Calculated properties

Within RPBE on rescaled r2SCAN geometries, the O interstitial (O$_{i}$) in divanadium nitride (V$_2$N) (P$\bar{3}$1m) (1 bar O$_2$ atmosphere, in the absence of compound formation) (remark: not checked against measurements; beyond the dilute limit, so only a formal value) is found to have a base-10 logarithm of the solid solubility of oxygen at 100 °C in atoms per matrix atom of 16.8, a base-10 logarithm of the solid solubility of oxygen at 400 °C in atoms per matrix atom of 7.2 and a base-10 logarithm of the solid solubility of oxygen at 800 °C in atoms per matrix atom of 2.8.